r2SCAN run on Pb4S5Sn(100) [I4/mmm], 8.5 Å slab (remark: doubtful: it includes the strain energy of another functional's geometry) finished: surface energy = 0.25 J/m²
PBE run on Al4CuPt [I422] finished: lattice constant a = 6.135 Å, lattice constant c = 5.020 Å
r2SCAN+rVV10 run on graphite (C) [P63/mmc], sheet, 3 layers finished: cleavage energy = 0.41 J/m²
PBEsol run on Ge6SiSn5 [P31m] finished: density = 5.391 g/cm³, mean distance to the nearest neighbour = 2.539 Å, lattice constant a = 7.341 Å, lattice constant c = 6.978 Å, mean distance from Si to its 4 nearest neighbours = 2.418 Å, mean distance from Sn to its 4 nearest neighbours = 2.643 Å